Computed values

- chromium(VI) oxide (Ama2, #40), neutral oxygen vacancy (site 3 of 3), O-rich environment, 32 atoms per supercell: rVV10 defect formation energy 2.82 eV
- wurtzite magnesium sulphide (P6₃mc, #186), neutral interstitial oxygen atom, S-rich chemical potentials, 36 atoms per supercell, biaxial ε∥ = +1.6% in (0001): MACE-MPA-0 (machine-learned potential) defect formation energy -0.70 eV
- GeSi₄C₅ (I4̄m2, #119), neutral interstitial carbon, pure-element reservoirs, 50-atom supercell: PET-OMat-S (machine-learned potential) defect formation energy 5.36 eV
- Sn₃GeSi₈ (Cm, #8), neutral antisite germanium on the tin sublattice (site 2 of 3), pure-element reservoirs, 36-atom supercell: PBEsol defect formation energy -0.32 eV
- Nb₂AsP (Imm2, #44), neutral niobium vacancy (next to 4 As and 2 P), +2% equibiaxial strain parallel to (001) ({001} of the underlying tetragonal lattice), 36-atom simulation cell, pure elements as reservoirs: SevenNet-0 (machine-learned potential) defect formation energy 1.90 eV
- WIrO4 (Cmmm), neutral H interstitial, 24-atom cell, from the pure elements: PBEsol defect formation energy 0.66 eV
- Al3N2P (P3m1), neutral Li interstitial, 24-atom cell, from the pure elements: PET-MAD-S 1.6 (machine-learned potential) defect formation energy 0.33 eV
- Mg₂STe (P3m1, #156), neutral tellurium vacancy, pure-element reservoirs, 36-atom supercell: TPSS (remark: doubtful: it includes the strain energy of another functional's geometry) defect formation energy 2.64 eV
- α-quartz germanium oxide, neutral germanium vacancy, O-rich environment, 27 atoms per supercell: SevenNet-0 (machine-learned potential) defect formation energy 6.82 eV
- In₂PAs (P4̄m2, #115), neutral arsenic vacancy, pure-element reservoirs, 32-atom supercell: PET-OMat-S (machine-learned potential) defect formation energy 2.14 eV
- NaLiTa₂O₄ (P3̄m1, #164), neutral antisite sodium on the lithium sublattice, referenced to the elemental phases, 32 atoms per supercell, biaxial ε∥ = -0.8% in (0001): PBEsol (remark: doubtful: it includes the strain energy of another functional's geometry) defect formation energy 0.89 eV
- VCo2Al (Fm-3m), neutral V vacancy, 32-atom cell, from the pure elements: r²SCAN+rVV10 (remark: doubtful: it includes the strain energy of another functional's geometry) defect formation energy 3.62 eV